## amorphous ZrO2 on amorphous Al2O3, Al atom (bonded to 4 O at 1.76 to 1.95 Å and 1 Zr at 3.20 Å; 1.8 Å from the defect's centre; 1.0 Å into the amorphous Al2O3 from the interface) at an O vacancy (charge +1; spin moment 1 μB; 0.5 Å into the amorphous Al2O3 from the interface) in a stack
DFT-HSE06 results
remark: one small model of the interface
net charge on Al from ground-state IAO population analysis: 1.03 e

## Al0.25Ga0.75N/Si3N4 heterostructure formed on the polar surfaces of Al0.25Ga0.75N, Al atom (bonded to 1 H at 1.76 Å and 4 N at 1.94 to 1.99 Å; bonded to the added H; 4.0 Å into the Al0.25Ga0.75N from the interface at the N face (000-1) of Al0.25Ga0.75N) at interstitial H (charge -1; 4.6 Å into the Al0.25Ga0.75N from the interface at the N face (000-1) of Al0.25Ga0.75N) in a stack
DFT-HSE06 results
remark: one small model of the interface
net charge on Al from ground-state IAO population analysis: 1.03 e